Na2S (space group P63/mmc, #194) | GW (G₀W₀@LDA) | computed direct gap Eg,dir: 3.097 eV
ordered Sb2Se2.5S0.5, freestanding sheet, in-plane uniaxial ε = +1.6%, ⊥ shortest lattice translation | PBE0@PBE | computed direct gap Eg,dir: 2.290 eV
Au2GeS3 (space group Fdd2, #43) | PBE0@PBE | computed direct gap Eg,dir: 2.025 eV
HfPtS4 (space group P2/m, #10), under biaxial strain of +1% in the (100) plane | HSE06 hybrid DFT | computed direct gap Eg,dir: 1.872 eV
wurtzite GaN (space group P63mc) | PBE0@PBE | computed direct gap Eg,dir: 3.570 eV [experiment: band gap = 3.39 eV (300 K)]
SiSSe (space group P3m1, #156) | PBE0 | computed direct gap Eg,dir: 3.033 eV
ordered Sn0.5Ge2.5N4 (space group R-3m, #166) | HSE06@PBE | computed direct gap Eg,dir: 2.548 eV
wurtzite AlN, -2.4% uniaxial deformation along [11-20], cell otherwise fixed | HSE06@PBE | computed direct gap Eg,dir: 5.837 eV [experiment: unstrained AlN (P63mc): band gap = 6.0 eV (direct)]
Sn2SiGeO8 (space group Pmmm), -0.5% uniaxial strain along [100] | r2SCAN+D3(BJ) | computed direct gap Eg,dir: 1.844 eV
Al3As2Sb (space group P3m1, #156) | GGA-PBEsol | computed direct gap Eg,dir: 0.647 eV
Ba2SrZr3O9 (space group Cmmm, #65) | GGA-PBE | computed direct gap Eg,dir: 3.510 eV
In2GaAlN4 (space group P3m1), +1.2% uniaxial strain along [0001] | PBE0@PBE | computed direct gap Eg,dir: 2.002 eV